## Y<sub>5</sub>Ga<sub>4</sub> [C2/m]
r2SCAN results
mean distance from the Y site to its first shell of neighbours: 3.329 Å